Computed values

diffusive transport of platinum in the bulk of ruthenium was studied in r2SCAN meta-GGA (remark: this method missed its lab check), where its energy of the substitutional Pt above the most stable state of Pt there equals 0.00 eV and its energy of the pair of substitutional Pt and a vacancy on Ru sites above the most stable state of Pt there equals 2.60 eV.
diffusive transport of platinum in the bulk of rhodium was studied in r2SCAN meta-GGA (remark: this method missed its lab check), where its energy of the substitutional Pt above the most stable state of Pt there equals 0.00 eV and its energy of the pair of substitutional Pt and a vacancy on Rh sites above the most stable state of Pt there equals 1.69 eV.